Simulation summary

[rev-vdW-DF2] RhF5 (P21/c) (remark: open d shells are described poorly without a U): closest F–F separation = 2.626 Å, d_min(F-Rh) = 1.835 Å